First-principles data

PBEsol+SOC run on Co5Nb3Ti2 [P4/mmm, #123], cell parameters taken from Ti2Nb3Ru5 finished: net magnetic moment = 0.69 μB per atom
rSCAN run on K2MnF5 (potassium pentafluoromanganate(III)) [P4/mmm, #123] (remark: not the ground state) finished: net magnetic moment = 0.50 μB per atom
WC run on LaNiO2 [P4/mmm], at 15 GPa finished: net magnetic moment = 0.01 μB per atom
optPBE-vdW run on NiRbF6 [R-3m, #166], cell parameters taken from RbPdF6 finished: net magnetic moment = 0.12 μB per atom
DFT-r2SCAN run on CMn2 [C2/m, #12], up-up-down-down spin configuration finished: net magnetic moment = 0.00 μB per atom
r2SCAN+rVV10 run on Mn3AlB4 [Pmmm], -2% biaxial strain in the (001) plane finished: net magnetic moment = 0.77 μB per atom
optB88-vdW run on PbIrBaO6 [P312, #149] finished: net magnetic moment = 0.12 μB per atom
PBEsol+SOC run on CrCoCl6 [R-3, #148] finished: net magnetic moment = 0.12 μB per atom
DFT-r2SCAN run on CoAg2SiTe4 [I-42m, #121], under biaxial strain of +2.4% in the (001) plane, other dimensions fixed finished: net magnetic moment = 0.38 μB per atom
rev-vdW-DF2 run on VMo3Se8 [P-6m2, #187] finished: net magnetic moment = 0.07 μB per atom
PBE+U run on Ni3CrAg4O8 [R-3m, #166] finished: net magnetic moment = 0.38 μB per atom
DFT (LDA) run on AlFe6Si [P4/mmm, #123] finished: net magnetic moment = 1.65 μB per atom [measured: Fe3Al0.5Si0.5 (alloy): saturation moment per atom 1.38 μB (10 K, spontaneous magnetisation, vibrating sample magnetometer)]
DFT (LDA) run on CuUCsSe3 [Cmcm, #63] finished: net magnetic moment = 0.33 μB per atom
DFT-PBEsol run on Ni3CoFe4 [P4mm, #99], under biaxial strain of +1% in the (100) plane finished: net magnetic moment = 1.65 μB per atom
DFT-PBEsol run on CoYSm [Immm, #71] (remark: doubtful) finished: net magnetic moment = 1.99 μB per atom
DFT-r2SCAN run on Ni2FeCa4C5 [C2/m, #12], under biaxial strain of -3% in the (001) plane (remark: not the ground state) finished: net magnetic moment = 0.16 μB per atom